Simulation summary

NiB (Cmcm) by DFT (r2SCAN) → Ni-projected ⟨ω_ph⟩ 214 cm^-1, B-projected ⟨ω_ph⟩ 558 cm^-1
CoZnMg6O8 (P4/mmm) by r2SCAN+U → Mg-projected ⟨ω_ph⟩ 342 cm^-1, Zn-projected ⟨ω_ph⟩ 185 cm^-1, Co-projected ⟨ω_ph⟩ 224 cm^-1, O-projected ⟨ω_ph⟩ 432 cm^-1